Simulation summary

3C-silicon carbide (F-43m, no. 216), interstitial Li atom (Li(i)), charge +1, no free-carrier scattering, 1e20 defects/cm³ by HSE06 (partly with r²SCAN force constants) + T-matrix and Boltzmann transport (remark: the same calculation in r2SCAN missed its lab check on dopants that give free carriers; the defect's scattering is probably a little low; may not be converged in the phonon mesh) => phonon thermal conductivity degradation (T = 300 K) 23 %, defect contribution to the thermal resistivity at 300 K 0.56 m K/kW